LAK predicts that a Cd<sub>Mg</sub> center in Hf<sub>2</sub>MgC (P6<sub>3</sub>/mmc, hexagonal) (1-in-8 replacement) has a D(E) averaged from about 0.4 eV below to about 0.4 eV above E<sub>F</sub> of 0.525 states/eV per atom.
optPBE-vdW predicts that a freestanding sheet of Ta<sub>2</sub>PdTe<sub>6</sub> (C2/m, monoclinic) (N = 2 layers) has a D(E) averaged from about 0.2 eV below to about 0.2 eV above E<sub>F</sub> of 0.290 states/eV per atom.
PBEsol gives RuSbP (Pmn21) an incompressibility of 161 GPa.
r2SCAN+D3(BJ) gives L21 SnPd<sub>2</sub>Ti (110) (thickness t = 4.5 Å) an electron work function of 4.3 eV.
r2SCAN gives a neutral v<sub>Li</sub> center in LiH<sub>2</sub>AsOF<sub>6</sub> (Imma, orthorhombic) (44-atom cell, chemical potentials of the pure elements) a formation energy of 7.1 eV.
LDA gives a freestanding sheet of VHf<sub>2</sub>S<sub>3</sub>Se<sub>3</sub> (Cm, monoclinic) (layer number N = 1) (remark: doubtful) an electron work function of 6.0 eV.
HSE06 gives a W<sub>Ti</sub> center in Ti<sub>2</sub>Si<sub>3</sub> (P6<sub>3</sub>/mmc, hexagonal) (1-in-16 replacement) (remark: doubtful: it includes the strain energy of another functional's geometry) a ΔE<sub>sub</sub> of 1.5 eV.
r2SCAN gives CuSc<sub>3</sub>Mg<sub>3</sub>Ge<sub>2</sub> (10-10) (P-62m, hexagonal) (thickness t = 6.0 Å) a surface energy σ of 1.4 J m⁻².
r2SCAN predicts that Co<sub>3</sub>RhMn<sub>4</sub> (I4/mmm, tetragonal) has a magnetic moment per atom of 2.0 μ_B/atom.
PBEsol predicts that Ag<sub>5</sub>ZrMg<sub>4</sub> (110) (P4/mmm, tetragonal) (thickness t = 8.9 Å) has an electron work function of 4.0 eV.
r2SCAN+rVV10 gives an As<sub>Se</sub> center (site 2 of 3) in Pb<sub>7</sub>S<sub>4</sub>Se<sub>3</sub> (P1, triclinic) (1-in-6 replacement) (remark: doubtful) a ΔE<sub>sub</sub> of 1.7 eV.
r2SCAN gives PtFe<sub>2</sub>Ta (100) (I-4m2, tetragonal) (thickness t = 3.7 Å) a magnetic moment per atom of 1.1 μ_B/atom.